Computed values

[DFT (PBEsol)] Ca2As3PN8 (P1): average volume per atom = 13 Å³ per atom
[hybrid DFT (HSE06)] Ga4C2SSe (I-4): computed E_gap = 2.3 eV
[r2SCAN+SOC] Pd5In (P-6m2): DOS near E_F (about ±0.2 eV) = 1.356 states/eV per atom
[DFT (r2SCAN)] Ta4CoSi (I422), -1.6% uniaxial strain along [110]: a = 6.119 Å, c-axis length = 4.997 Å, D_calc = 14.39 g/cm^3, mean nearest-neighbour distance = 2.576 Å, shortest Co–neighbor distance in the first coordination shell = 2.499 Å, distance from Co to its farthest first-shell neighbor = 2.630 Å
[vdW-DF-C09] LuLaC2 (R-3m) (remark: doubtful: it includes the strain energy of another functional's geometry): enthalpy of formation = 0.1 eV per atom
[HISS] Mg2Cd2Se2TeS (P1): average volume per atom = 28 Å³ per atom
[MS2] L11 PtCu: enthalpy of formation = -0.2 eV per atom
[hybrid DFT (HSE06)] Ca6PtO8 (Fm-3m): computed E_gap = 3.6 eV
[r2SCAN+SOC] HgZnSTe (I212121): conduction-band effective mass = 0.07 mₑ
[DFT (r2SCAN)] Ca3NF3 (Pm-3m): wavenumber of the lowest-lying optical phonon at the Brillouin zone centre (negative if imaginary) = 138.1 cm^-1, Tr(κ_L)/3 at room temperature = 14.05 W m-1 K-1, κ_l,avg (300 K, no isotope scattering) = 14.19 W m-1 K-1
[hybrid DFT (HSE06)] AgHg2TlSe2S2 (Cm): average volume per atom = 28 Å³ per atom
[PET-OMAD-S (machine-learned potential)] InGa4P3As2 (Imm2): Debye temperature from elastic constants = 326.5 K
[RPA@r2SCAN] InB4PAs4 (I-4): enthalpy of formation = 0.0 eV per atom
[PET-OMat-S (machine-learned potential)] SrAl2P2 (R-3m): B_0 = 64 GPa
[DFT (PBEsol)] AgYGaSn (Pmmm), on the lattice of MgYGaSn: computed E_gap = 0.0 eV
[r2SCAN+rVV10] RhPSe (P2_13): average volume per atom = 16 Å³ per atom